Computed values

Ti2GaC MAX phase [P6_3/mmc] / DFT (r2SCAN) / volumetric mass density 5.41 g cm⁻³ / formation energy ΔEcp relative to the most competing phases -18 meV atom⁻¹ / E_coh per atom 5.80 eV/atom / density of states at the Fermi level 0.31 per eV per atom
MgRh3B [Pm-3m], (111) surface / r2SCAN+rVV10 / WF 5.0 eV
(112) Cu3Ge surface [I4/mmm] / the study of adsorption in HSE06+D4 (starting from r2SCAN's structures) / adsorption energy ΔE_H calculated with HSE06+D4 -0.30 eV / adsorption energy ΔE_S calculated with HSE06+D4 -0.85 eV / difference in adsorption energies ΔE_ads(H) − ΔE_ads(S) from D4-corrected HSE06 0.55 eV
(11-20) LiNi2Ge2 surface [P-3m1] / DFT (r2SCAN) / r2SCAN E_ads(H2O, molecular) -0.74 eV
LuScAs2 [P63mc] / DFT (r2SCAN) / net magnetic moment μ 0.0 μ_B/atom
FeCoP2 [P21/m], (011) surface, no spin / DFT (r2SCAN) / WF 5.3 eV
Cu4ScSe4 [P-3m1] / DFT (r2SCAN) / volumetric mass density 5.95 g cm⁻³ / formation energy ΔEcp relative to the most competing phases 65 meV atom⁻¹ / E_coh per atom 3.92 eV/atom / density of states at the Fermi level 0.34 per eV per atom
(120) Sc2O3 surface [Pna2_1] / DFT (r2SCAN) / surface energy per unit area 1.5 J m⁻²
CuMn14S14At [I-4] / r2SCAN+U / maximum on-site magnetic moment 4.30 μ_B / Js 0.00 T / energy change from FM to the most stable non-FM ordering -95 meV per magnetic atom
Mo8Si15S [P4mm] / DFT (r2SCAN) / G 177 GPa / elastic modulus (E) 415 GPa
Ru3Pt [R-3m] / DFT (r2SCAN) / volumetric mass density 14.80 g cm⁻³ / formation energy ΔEcp relative to the most competing phases 53 meV atom⁻¹ / E_coh per atom 6.11 eV/atom / density of states at the Fermi level 1.03 per eV per atom
Bi3ScS6 [P2_1/c] / r2SCAN+rVV10 / volumetric mass density 5.96 g cm⁻³ / formation energy ΔEcp relative to the most competing phases 41 meV atom⁻¹ / E_coh per atom 3.88 eV/atom
KW5ReAsTe7 [P1] / DFT (r2SCAN) / bulk elastic modulus 43 GPa
RbIrO3 [P63/mmc] / DFT (r2SCAN) / volumetric mass density 7.06 g cm⁻³ / formation energy ΔEcp relative to the most competing phases 23 meV atom⁻¹ / E_coh per atom 4.43 eV/atom
LaTiN2 [Pmmn] / DFT (r2SCAN) / volumetric mass density 6.37 g cm⁻³ / E_coh per atom 6.26 eV/atom / density of states at the Fermi level 0.386 per eV per atom
FeCrO(PO4) [C2/c] / r2SCAN+U / formation enthalpy -2.3 eV/atom
RbSm3Hf4Sb2Te2O24 [P-3] / hybrid DFT (HSE06) (remark: 4f levels left out) / theoretical energy band gap 5.0 eV
CsRh4Ge3 [P4/nmm] / r2SCAN+rVV10 / theoretical energy band gap 0.0 eV
Ba2Pt3 [Cmce], (010) surface / r2SCAN+rVV10 / surface energy per unit area 0.8 J m⁻²
CaYMg17 [R3m] / DFT (r2SCAN) / net magnetic moment μ 0.0 μ_B/atom
TlDy15O23(O2) [P1] / derived from HSE06, and from the study of self-trapping (r2SCAN, with the carrier's self-interaction removed), with any spin-orbit correction (remark: 4f levels left out) / theoretical band gap (including any spin-orbit correction) minus the self-trapped hole level depth 1.58 eV
Cd4PoTe3 [I-42m] / DFT (r2SCAN) / optical dielectric constant calculated with r2SCAN 8.23
Sr3BiAs3 [P2_13] / r2SCAN+rVV10 / bulk elastic modulus 39 GPa
Bi12TiO20 [I23] / DFT (r2SCAN) / net magnetic moment μ 0.0 μ_B/atom
(001) Co15Ge4Si26 surface [C2/m], no spin / DFT (r2SCAN) / surface energy per unit area 1.1 J m⁻²
TiVGeSi3 [C2] / DFT-PBEsol / formation enthalpy -0.5 eV/atom
MgMnSi [P4/nmm] / DFT (r2SCAN) / bulk elastic modulus 71 GPa
TlCu5S3 [Cmcm] / DFT (r2SCAN) / net magnetic moment μ 0.0 μ_B/atom
Ba15EuNi16O32 [Pm] / HSEsol / volumetric mass density 6.08 g cm⁻³ / formation energy ΔEcp relative to the most competing phases 14 meV atom⁻¹
Rb8Zn8Mo12O47(O2) [P1] / DFT (r2SCAN) / volumetric mass density 4.28 g cm⁻³ / formation energy ΔEcp relative to the most competing phases 26 meV atom⁻¹ / E_coh per atom 4.97 eV/atom
Bi3AlO6 [Cc] / r2SCANh / net magnetic moment μ 0.0 μ_B/atom
NaNbO3 [R3c] / r2SCAN+rVV10 / G 56 GPa / elastic modulus (E) 147 GPa